First-principles data

Calculations on FeIr₄In₃ [P4/mmm, no. 123] with LDA yield a mean density of states in a window of roughly ±0.2 eV centred on E_F of 0.545 states/eV per atom, a spin polarisation in the vicinity of the Fermi level of -19.62 %, a largest atomic spin magnetic moment of 3.080 Bohr magnetons, a magnetocrystalline anisotropy K per atom (K > 0 for an easy axis) of 0.581 meV atom⁻¹, a magnetocrystalline anisotropy energy density (positive for an easy axis) of 6.064 MJ/m³ and an orbital magnetic moment of the most magnetic element of 0.126 Bohr magnetons.
With GGA-PBEsol, we obtain for Mn3Co4Ge [P4/mmm] a mean density of states in a window of roughly ±0.2 eV centred on E_F of 0.613 states/eV per atom, a spin polarisation in the vicinity of the Fermi level of 89.51 % and a largest atomic spin magnetic moment of 2.892 Bohr magnetons.
With HSE, we obtain for Ba₂Cu₄Sn₃Bi [P4̄m2, no. 115] (at the lattice parameters of Ba₂Pd₄Sn₃Bi) a mean density of states in a window of roughly ±0.2 eV centred on E_F of 0.419 states/eV per atom.
With r2SCAN+SOC, we obtain for Zr₅Ru₄In [P4/mmm, no. 123] (remark: doubtful) a mean density of states in a window of roughly ±0.2 eV centred on E_F of 0.326 states/eV per atom.
With HSE06+D3(BJ), we obtain for W2TiS2Se4 [P3m1] a mean density of states in a window of roughly ±0.2 eV centred on E_F of 0.147 states/eV per atom.
Calculations on VAu [P2₁/m, no. 11] with WC (remark: doubtful: the k-mesh, or the interpolation on it, may be too coarse) yield a mean density of states in a window of roughly ±0.2 eV centred on E_F of 0.778 states/eV per atom.
With LDA, we obtain for NbSn2S2Se4 [P3m1] (-1.2% biaxial strain in the (0001) plane) a mean density of states in a window of roughly ±0.2 eV centred on E_F of 0.564 states/eV per atom.
With GGA-PBEsol, we obtain for IrCo₃ [Imm2, no. 44] (+1.6% biaxial strain parallel to (001), zero out-of-plane strain) a mean density of states in a window of roughly ±0.2 eV centred on E_F of 1.055 states/eV per atom, an average v_F of 2.818 10⁵ m/s, a spin polarisation in the vicinity of the Fermi level of -26.53 %, a largest atomic spin magnetic moment of 1.716 Bohr magnetons, a strain energy per atom of 10.83 meV atom⁻¹ and an avg. in-plane stress (+ = tension) of 9.320 GPa.
With HSEsol, we obtain for HfPdSb [P-62m] a mean density of states in a window of roughly ±0.2 eV centred on E_F of 0.647 states/eV per atom.
Calculations on Sn₆PdSe₂ [P6̄2m, no. 189] with GGA-PBEsol yield a mean density of states in a window of roughly ±0.2 eV centred on E_F of 0.428 states/eV per atom.
With MS-PBEl, we obtain for Ag₅CoSn₂ [R3m, no. 160] a mean density of states in a window of roughly ±0.2 eV centred on E_F of 0.290 states/eV per atom, a spin polarisation in the vicinity of the Fermi level of -20.24 % and a largest atomic spin magnetic moment of 1.797 Bohr magnetons.
With optB86b-vdW, we obtain for Ti₄VIn₃ [I4/mmm, no. 139] (uniaxial [100] strain of +2%) a mean density of states in a window of roughly ±0.2 eV centred on E_F of 0.657 states/eV per atom.
With r2SCAN-L, we obtain for Ca₂Rh₃Pt [R3̄m, no. 166] a mean density of states in a window of roughly ±0.2 eV centred on E_F of 0.803 states/eV per atom.
Calculations on MgPd5Hg2 [I4/mmm] with r²SCAN yield a mean density of states in a window of roughly ±0.2 eV centred on E_F of 0.170 states/eV per atom, a G_Hill of 38.37 GPa, an E_Hill of 105.2 GPa, a C11 of 197.6 GPa, a C12 of 78.65 GPa and a C13 of 130.7 GPa.
With TPSS, we obtain for Zr3Pd5 [P4/mmm] (+2.25% uniaxial strain along [110]) a mean density of states in a window of roughly ±0.2 eV centred on E_F of 0.551 states/eV per atom.
Calculations on ordered Ba₀.₅Ca₀.₅Zn [R3m, no. 160] with HISS yield a mean density of states in a window of roughly ±0.2 eV centred on E_F of 0.725 states/eV per atom and an average v_F of 3.997 10⁵ m/s.